Simulation summary

HSE06 gives Au replacing Ge (Au(Ge)) in argutite (GeO2) (charge 0, spin 1/2, about C2h symmetry, nucleus: O with 3 Ge at 1.88 to 1.90 Å, 4.34 Å from the atom with the most spin, mean of 2 alike) an integrated p spin density inside the atomic PAW sphere of 0.004 electrons. r²SCAN with semicore states gives an O atom (bonded to 4 In at 2.12 to 2.25 Å) in amorphous In-Zn oxide (In:Zn = 5:1) (defect-free, quenched sample 5) (remark: such values missed their lab check; a learned potential made the glass) a nuclear quadrupole coupling constant C_Q of ¹⁷O of 2.28 MHz.